| Compound | Space group | Case | Functional | Remark | Result |
|---|---|---|---|---|---|
| bixbyite diindium trioxide | - | (W_In–V_In) defect complex, charge +1, spin 1/2, on the In site with 6 O at a mean 2.18 Å and the In site with 6 O at a mean 2.19 Å, about C1 symmetry, nucleus: In with 6 O at 2.15 to 2.20 Å, 4.51 Å from the atom with the most spin | HSE | this charge is never the stable one | e²Qq/h of ¹¹⁵In 145 MHz; nuclear quadrupole coupling asymmetry η 0.16; Voronoi spin population of the atom 0.000 electrons; s-orbital spin population in the atom's PAW sphere -0.001 electrons; d-orbital spin population in the atom's PAW sphere 0.001 electrons |
| Si(111)-2×2 with adatoms plus rest atoms, clean | - | surface Si atom (bonded to 3 Si, and to C of the adsorbate; 1.1 Å below the adsorbate-free surface's top heavy atom; one of 2 alike) beside reacted InMe3 (split into CH3In (on Si) and 2 × CH3 (on Si)), coverage 0.65 × 10¹⁴ cm⁻² | r²SCAN on r²SCAN+rVV10 geometries | the real surface's full reconstruction is left out; other products may be lower | ground-state q_Bader(Si) 0.81 e; Bader charge of Si with the core hole (hole charge included) -0.66 e; CLS_max − CLS_min for Si 2p3/2 over like atoms (initial state) 0.08 eV |
| the gas-phase ligand exchange PtH(CH3)2Cp + AlH3 → PtH2(CH3)Cp + AlH2(CH3) | - | - | ωB97M-V//ωB97X-D3(BJ) | not checked against measurements | enthalpy change at 298 K from the separated reactants to the singlet activated complex of step 1 of 2 31.9 kJ/mol |
| Ga2O3 in the amorphous phase | - | Ga atom (bonded to 5 O; 3.63 Å from the defect) at an O vacancy holding two H (charge +2; as one H on metal and a hydroxyl; the missing O was bonded to 3 Ga; nearest metals Ga at 1.8 Å, Ga at 1.8 Å, Ga at 2.3 Å, Ga at 2.9 Å and Ga at 3.3 Å) | HSE06 on r²SCAN geometries | such values missed their lab check; a learned potential made the glass | ⁷¹Ga NMR quadrupolar coupling parameter C_Q 19.5 MHz |
| I-covered InP(110) at a coverage of 10.9 I atoms/nm², starting from the clean surface | - | removal of one surface atom as InI3(g), 1.47 nm² supercell | r²SCAN+rVV10 | not checked against measurements; a rebuilt layer, which a real surface needn't reach; an upper bound | minimum removal energy over the sites sampled, any ligands coming from the surface 1.44 eV |
| LaF3(0001) | - | reaction La* + 3 F* + 2 NH3(g) → La vacancy + LaF(NH2)2(g) + 2 HF(g) at a top La atom (originally bonded to 9 F), 1.33 nm² cell | ωB97M-V//r²SCAN+rVV10 | r2SCAN+rVV10 missed its lab check on which materials etch | energy change of the overall reaction per etched atom 9.58 eV |
| reaction Cu(hfac)2* + O* → Cu(hfac)* + CF3C(O)2CHC(CF3)O* on Cu(111) | - | hfac: hexafluoroacetylacetonate | optB88-vdW//rev-vdW-DF2 | the same calculation in rev-vdW-DF2 missed its lab check; only an estimate, as no saddle converged | activation barrier from reactants adsorbed at infinite separation 0.71 eV |
| SiFCH3* → CH3* + SiF* on the Ni/Si-terminated NiSi(010) surface (b < a < c) | - | - | harmonic transition-state theory on r²SCAN+rVV10//rev-vdW-DF2 | the same calculation in rev-vdW-DF2 missed its lab check on barriers | 200 °C forward rate constant, log10(k/s⁻¹) 6.6; 300 °C forward rate constant, log10(k/s⁻¹) 7.6; 400 °C forward rate constant, log10(k/s⁻¹) 8.3; 300 °C reverse rate constant per site at unit coverages, log10(k/s⁻¹) 4.2 |
| SiH3SiH2 on Co/Si-terminated CoSi(100) with 1.3 iPr-amd nm⁻² preadsorbed | - | 1.56 nm² cell, iPr-amd: N,N'-diisopropylacetamidinate | RPBE//rev-vdW-DF2 | the same calculation in rev-vdW-DF2 missed its lab check on clean surfaces; the clean surface's cell may differ in width | adsorption energy difference from the bare surface (positive if weaker) 0.38 eV |
| β-Si3N4(0001) with NH2 and NH coverages of 6.0 and 6.0 nm⁻² | - | those unreacted N-H bonds that were held in place (23 per cell) around the step N-H* + SiCl4 → N-SiCl3* + HCl, 1.5 nm² surface cell | finite-field PBEsol | not checked against measurements; the product may have lower forms; each bond is taken as a local mode | total IR intensity of their stretching modes after the reaction step (electric field normal to the surface) 203 km/mol |
| AlH(CH3) on Al-precovered (17.1 nm⁻²), Al-terminated Al3Ti(110) | - | supercell area of 1.4 nm² | r²SCAN+rVV10//rev-vdW-DF2 | the same calculation in rev-vdW-DF2 missed its lab check on clean surfaces | energy of formation from Al(s) and CH4(g) 0.28 eV; adsorption energy difference from the bare surface (positive if weaker) 0.50 eV |
| bare, unpassivated (110) In0.5Ga0.5As | - | O atom (bonded to H and C) of intact adsorbed HCOOH, coverage 0.69 × 10¹⁴ cm⁻² | r²SCAN on r²SCAN+rVV10 geometries | the alloy is an ordered stand-in; less sure, as electrons probably drifted into a level that the hole pulls down | Bader charge of O with the core hole (hole charge included) -0.78 e; change in adsorbate Bader electron population from the ground state to the core-hole state (overestimates electron transfer) 0.44 |
| gaseous RuBr2(CO)4 | - | name: dibromotetracarbonylruthenium | binary-encounter-Bethe (BEB) theory on G0W0 levels//ωB97X-D3(BJ) | not checked against measurements | total ionisation cross section σ_ion for 70 eV electrons 25.7 Å²; total ionisation cross section σ_ion for 100 eV electrons 25.2 Å²; total ionisation cross section σ_ion for 200 eV electrons 20.3 Å²; total ionisation cross section σ_ion for 500 eV electrons 12.2 Å²; total ionisation cross section σ_ion for 1000 eV electrons 7.46 Å² |
| (11-20) surface of AlN, otherwise clean | - | reaction C2H5* + H* → C2H6(g) (recombinative desorption) at two bonded surface atoms (Al-C2H5 and N-H), cell area 1.07 nm² | RPBE//r²SCAN+rVV10 | not checked against measurements | ΔE_rxn (to separated products) 0.00 eV |
| zirconium(IV) silicate (ZrSiO4) | I41/amd | point defect La_Zr, charge 0, spin 1/2, about C1 symmetry, nucleus: O with 1 Si at 1.66 Å and 2 Zr at 2.21 to 2.30 Å, 2.27 Å from the atom with the most spin | PBEsol on HSE06 geometries | the defect's images may have set the spin's place; the sign means little, as η is near 1 | eQV_zz/h at the ¹⁷O nucleus 3.38 MHz |
| zircon-type hafnium(IV) silicate | - | (Al_Si–B_Si) defect complex, lowest formation energy configuration for each q | r²SCAN | the pair may not be bound; not checked against measurements | lowest principal value of the elastic dipole tensor for q = -2, E_F = E_VBM (positive = expansive) -1.7 eV; elastic dipole tensor, middle principal component, q = -2, E_F at VBM, positive if the defect expands the lattice -1.5 eV; largest principal value of the elastic dipole tensor in charge state -2 with the Fermi level at the VBM (positive for lattice expansion) 1.6 eV |
| H* on Al/Rh-terminated RhAl(110) with 5.9 Al(CH3)* per nm² | - | supercell area of 1.01 nm² | RPBE//rev-vdW-DF2 | the same calculation in rev-vdW-DF2 missed its lab check on clean surfaces | formation energy E_f with respect to gaseous H2 0.12 eV; adsorption energy difference from the bare surface (positive if weaker) 0.49 eV |
| a vacancy of Sn beside an adatom of H in free-standing monolayer 1T-SnS2 | - | - | r²SCAN+rVV10 | such values missed their lab check | E(-/2-) - E_VBM 2.65 eV; E_CBM - E(-/2-) -0.70 eV; CTL (-1/-2) w.r.t. vacuum -4.46 eV |
| gaseous NiF(iPr-amd) | - | name: (N,N'-diisopropylacetamidinato)fluoronickel | ωB97M-V//ωB97X-D3(BJ) | not checked against measurements | vertical ionisation energy (VIE) 7.87 eV; adiabatic EA 1.14 eV; vertical detachment energy of the anion 1.41 eV |
| zinc monoxide (ZnO) | - | (Cu_Zn–Mg_Zn) defect complex, +1 charge state, S = 1, near-C1 symmetry | r²SCAN on HSE06 geometries | - | N↑ − N↓ summed over all Cu atoms 0.90 electrons; N↑ − N↓ summed over all Mg atoms 0.00 electrons; N↑ − N↓ summed over all O atoms 1.00 electrons; N↑ − N↓ summed over all Zn atoms 0.10 electrons |
| bilayer of α-In2Se3-type In2Te3 (fourfold side up) on α-In2Se3-type In2Te3 (fourfold side down) with its upper layer shifted 5/12 of the cell's long diagonal from AbBcA AbCcA stacking | - | sites lettered from the bottom, anions in capitals, AbBcA BcAaB is at 1/3 | r²SCAN+rVV10 | not checked against measurements; a layer's own planes slip at some shifts, so it may keep its form only by symmetry | ΔE relative to AbBcA BcAaB stacking 13.18 meV per unit cell; interlayer distance between facing atomic planes 3.223 Å |
| CuCl(110) | - | top Cu atom (originally bonded to 3 Cl) carrying 2 py (py = pyridine), 1.60 nm² supercell | r²SCAN+rVV10 | the whole slab distorted, so it may not be the real surface | q_Bader(Cu) 0.61 e; Σq_Bader over the ligands 0.19 e; Δz(Cu), outward positive 1.99 Å; shortest surface bond of the Cu atom 2.65 Å; remaining surface coordination of the Cu atom, ligands excluded 1 |
| the gas-phase dissociative electron attachment e⁻ + ScCl3(NMe3) → ScCl2(NMe3)⁻ + Cl | - | - | B2GP-PLYP-D3(BJ)//ωB97X-D3(BJ) | not checked against measurements; a ground state's spin is unsure | thermodynamic threshold energy at 0 K 5.42 eV |
| amorphous In-Ga oxide (In:Ga = 1:5) | - | O atom (of a hydroxyl; neighbours Ga at 1.87 Å (which has 4 O), Ga at 2.06 Å (5 O); H at 0.972 Å; 0.97 Å from the defect) at interstitial H (charge +1; as a hydroxyl; nearest metals Ga at 2.4 Å, Ga at 2.5 Å, Ga at 2.6 Å, Ga at 2.8 Å and Ga at 3.1 Å), 1 eV broadening, energy scale calibrated to ZnO's measured peak | r²SCAN with half a core hole | such values missed their lab check; a learned potential made the glass; includes a lasting rearrangement of the glass | O K-edge absorption threshold (taken at a cross-section of 0.25 Mb) 534.58 eV; centroid energy of the O K-edge absorption spectrum between 528 and 548 eV 540.44 eV; photon energy at the only peak of the oxygen K-edge X-ray absorption spectrum 539.7 eV |
| nitrided SiO2 on Si0.75Ge0.25(110) biaxially strained to Si | - | added O atom (bonded to 2 Si at 1.60 to 1.64 Å with an angle of 141°; 0.1 Å into the amorphous SiO2 from the interface) at an N dangling bond (backed by two Si) with O in place of the N (charge 0; 0.1 Å into the amorphous SiO2 from the interface) in a stack | HSE | one small model of the interface | ground-state intrinsic atomic orbital (IAO) charge on the oxygen atom -0.90 e |
| Ti(OH)3-OTi(OH)3 + HF2⁻ + NH4⁺ in water, first intermediate of Ti-O bond cleavage (cluster model of TiO2) | - | 3 further explicit waters, etchant at 1 mol/L, its parts already together, a path on which the metal first binds the new group; at this point: with the bond whole and a new group other than water on the metal | ωB97M-V/SMD//B3LYP-D4 | - | Wiberg bond index of the Ti–O bond to the leaving group 1.27 |
| Ir(CH2CHCHCH)Cp adsorbed on Ir(100) | - | - | optB88-vdW//rev-vdW-DF2 | the same calculation in rev-vdW-DF2 missed its lab check | formation energy, ΔE_form, using solid Ir, CH4 gas and H2 gas as references 6.86 eV |
| the reaction Ru(CH3)Cp(CO)2* + O* → Ru(cyclo[CCHCHCHCH])(CH3)(CO)2* + OH* on Ru(0001) precovered with 10.1 O per nm² | - | 1.59 nm² cell | harmonic transition-state theory on RPBE//rev-vdW-DF2 | may be too fast, as any rise to the separated fragments isn't counted | 200 °C forward rate constant per site at unit coverages, log10(k/s⁻¹) 13.0; 300 °C forward rate constant per site at unit coverages, log10(k/s⁻¹) 13.1; 400 °C forward rate constant per site at unit coverages, log10(k/s⁻¹) 13.1 |
| non-crystalline SiO2 carrying 4.1 Si-CH3 terminations per nm² of surface | - | C atom (bonded to 2 H, O and C; one of 4 alike) of intact adsorbed Hf(OEt)4, coverage 0.34 × 10¹⁴ cm⁻² | HSE06 ΔSCF on r²SCAN+rVV10 geometries | not checked against measurements; one small patch, and a learned potential made the glass | core-level C 1s binding-energy shift (relative to C bonded to 2 H, O and C in gaseous Hf(OEt)4) -0.94 eV |
| reaction Hf(cyclo[C(CH2)CHCHCHCH])(MeCp)* → Hf(MeCp)* + cyclo[C(CH2)CHCHCHCH]* on Si-terminated HfSi(210) (axes b < c < a) | - | - | rev-vdW-DF2 | this method puts whole depositions too far uphill; an adsorbate's ring lies on the surface, and has nearly left its metal | ΔE of reaction with adsorbates at infinite separation 0.36 eV |
| rhombohedral BaTiO3 | R3m | S on O's site | DD-RSH-CAM | - | nearest-neighbour S–O distance, charge state +4 1.55 Å; S off-site displacement, q = +4 1.42 Å; nearest-neighbour S–O distance, charge state +2 1.67 Å; S off-site displacement, q = +2 0.25 Å; nearest-neighbour S–Ti distance, charge state 0 2.30 Å; S off-site displacement, q = 0 0.07 Å |
| boron nitride (BN) | F-43m | point defect Fe_B, charge -1, spin 2, about D2d symmetry, nucleus: N with 4 B at 1.54 to 1.57 Å, 3.98 Å from the atom with the most spin, mean of 4 alike | r²SCAN on HSE06 geometries | in a test radical the isotropic part was over 25% off the all-electron value | ¹⁴N isotropic hyperfine coupling constant 1.30 MHz; ¹⁴N anisotropic hyperfine constant b (A∥ = a + 2b) 0.21 MHz |